DFT results

1. Ba3Zn2As4 (C2/m, #12): r²SCAN+SOC (remark: The undoped crystal's own electrons and holes change the coefficient by 10 μV/K or more up to 10²⁰ per cm³ at 300 K, up to 10²⁰ at 600 K and up to 10²⁰ at 900 K, and the second set's often at heavier doping and lower temperature too. Those values, of which some even have their sign reversed, hang on the overlap, and on giving electrons and holes the same relaxation time. r2SCAN can close a real gap. HSE06 gives these bands no gap) thermopower of the undoped material at room temperature assuming DOS-proportional scattering -16 μV/K, thermopower of the undoped material at 600 K assuming DOS-proportional scattering -29 μV/K, thermopower of the undoped material at 900 K assuming DOS-proportional scattering -43 μV/K
2. Ce(AsO4)F (Pnma): r²SCAN+SOC thermopower of the undoped material at 900 K assuming DOS-proportional scattering 959 μV/K